{"compound": "Ni7Fe3", "space_group": "C2/m", "method": "r2SCAN+rVV10", "density of states within about 0.2 eV of the Fermi level [states/eV per atom]": 0.643, "spin polarisation near the Fermi level [%]": -55.88, "largest spin moment on one atom [μB]": 3.188}
{"compound": "CuAlOTe", "space_group": "P4/nmm", "method": "BEEF-vdW", "density of states within about 0.2 eV of the Fermi level [states/eV per atom]": 0.453}
{"compound": "Li3In", "space_group": "I4/mmm", "method": "WC", "density of states within about 0.2 eV of the Fermi level [states/eV per atom]": 0.405, "mean Fermi velocity [10⁵ m/s]": 8.348}
{"compound": "NiTaB", "space_group": "Cmcm", "system": "P = 8 GPa", "method": "r2SCAN+rVV10", "density of states within about 0.2 eV of the Fermi level [states/eV per atom]": 0.313}
{"compound": "orthorhombic FeB4", "system": "uniaxial [010] strain of +2%", "method": "OFR2", "density of states within about 0.2 eV of the Fermi level [states/eV per atom]": 0.350, "energy relative to the unstrained cell [meV/atom]": 5.708, "uniaxial stress, positive in tension [GPa]": 12.95}
{"compound": "Y3Mg5", "space_group": "I4/mmm", "method": "SOGGA11", "density of states within about 0.2 eV of the Fermi level [states/eV per atom]": 0.818}
{"compound": "GaZn3Au4Ba2", "space_group": "P-4m2", "system": "biaxially strained by +4.5% in the (001) plane", "method": "mBEEF", "density of states within about 0.2 eV of the Fermi level [states/eV per atom]": 0.337}
{"compound": "V3TeSe", "space_group": "Cmcm", "method": "DFT (LDA)", "remark": "doubtful", "density of states within about 0.2 eV of the Fermi level [states/eV per atom]": 0.802}
{"compound": "Pb3Ge5", "space_group": "R3m", "system": "lattice parameters set to Sn3Ge5 values", "method": "mBEEF", "density of states within about 0.2 eV of the Fermi level [states/eV per atom]": 0.193}
{"compound": "MgCu3", "space_group": "Pm-3m", "system": "lattice parameters set to Cu3Ag values", "method": "DFT-r2SCAN", "density of states within about 0.2 eV of the Fermi level [states/eV per atom]": 0.296, "shear modulus (Hill average) [GPa]": 46.71, "Young's modulus (Hill average) [GPa]": 122.8, "elastic constant C11 [GPa]": 141.9, "elastic constant C12 [GPa]": 94.51, "elastic constant C44 [GPa]": 73.38}
{"compound": "SnNiLaSi", "space_group": "Cmcm", "system": "applied [100]–[010] shear of +3.6%", "method": "DFT-PBEsol", "density of states within about 0.2 eV of the Fermi level [states/eV per atom]": 0.407, "energy relative to the unstrained cell [meV/atom]": 2.617, "shear stress [GPa]": 1.254}
{"compound": "CaRuCuSi2", "space_group": "I-4m2", "system": "-1.5% biaxial strain in the (001) plane, other dimensions held", "method": "WC+SOC", "density of states within about 0.2 eV of the Fermi level [states/eV per atom]": 0.540}
{"compound": "Sn6Au3Pd", "space_group": "P3m1", "system": "biaxially strained by -2.4% in the (0001) plane", "method": "DFT-r2SCAN", "remark": "doubtful: the average over energy may be far from the value at the Fermi level itself, and can even change the other way", "density of states within about 0.2 eV of the Fermi level [states/eV per atom]": 0.409}
{"compound": "YNiAl2", "space_group": "Cmcm", "method": "DFT (LDA)", "density of states within about 0.2 eV of the Fermi level [states/eV per atom]": 0.473}
{"compound": "Ru2CoNiSi4", "space_group": "Cmmm", "system": "+1.5% biaxial strain in the (010) plane", "method": "DFT-r2SCAN", "remark": "doubtful: the average over energy may be far from the value at the Fermi level itself, and can even change the other way", "density of states within about 0.2 eV of the Fermi level [states/eV per atom]": 0.615}
{"compound": "Ga2Mo2C", "space_group": "P63/mmc", "system": "uniaxial [0001] strain of -0.8%", "method": "DFT (LDA)", "density of states within about 0.2 eV of the Fermi level [states/eV per atom]": 0.424}
{"compound": "Cu3Ni2Co2", "space_group": "Imm2", "method": "DFT (LDA)", "density of states within about 0.2 eV of the Fermi level [states/eV per atom]": 1.147, "spin polarisation near the Fermi level [%]": -68.01, "largest spin moment on one atom [μB]": 1.533}
{"compound": "Al6CuIr3", "space_group": "P3m1", "system": "lattice parameters set to Ni3CuAl6 values", "method": "rMS-RPBEl", "density of states within about 0.2 eV of the Fermi level [states/eV per atom]": 0.374}
{"compound": "Zr3HfCN3", "space_group": "P4/mmm", "method": "rVV10", "density of states within about 0.2 eV of the Fermi level [states/eV per atom]": 0.310}
{"compound": "YFe2Ge2", "space_group": "I4/mmm", "system": "+2.25% biaxial strain in the (001) plane", "method": "DFT-r2SCAN", "remark": "doubtful: it relaxed to a cell whose proportions differ from the given one's by over 8%", "density of states within about 0.2 eV of the Fermi level [states/eV per atom]": 0.404, "spin polarisation near the Fermi level [%]": -28.99, "largest spin moment on one atom [μB]": 2.758, "energy relative to the unstrained cell [meV/atom]": 10.50, "mean in-plane stress, positive in tension [GPa]": 4.370}
{"compound": "Pd2CoLa3Mg3", "space_group": "P-62m", "method": "r2SCAN+rVV10", "density of states within about 0.2 eV of the Fermi level [states/eV per atom]": 0.750}
{"compound": "SnCoMnTi", "space_group": "F-43m", "method": "DFT-PBEsol", "density of states within about 0.2 eV of the Fermi level [states/eV per atom]": 0.306, "mean Fermi velocity [10⁵ m/s]": 1.520, "shear modulus (Hill average) [GPa]": 104.8, "Young's modulus (Hill average) [GPa]": 267.3, "elastic constant C11 [GPa]": 332.8, "elastic constant C12 [GPa]": 130.7}
{"compound": "Zr5Te4", "space_group": "I4/m", "system": "uniaxial [100] strain of +3%", "method": "DFT-PBEsol", "density of states within about 0.2 eV of the Fermi level [states/eV per atom]": 0.620, "energy relative to the unstrained cell [meV/atom]": 5.240, "uniaxial stress, positive in tension [GPa]": 2.231}
{"compound": "Pb2Ba2Sb2O", "space_group": "I4/mmm", "method": "N12", "density of states within about 0.2 eV of the Fermi level [states/eV per atom]": 0.187}